First-principles data

* MnPSe4 (C2/m): r2SCAN+rVV10 atomic volume 21.3 A^3/atom
* Ta6Zr6PdPt3 (R3): r²SCAN atomic volume 18.6 A^3/atom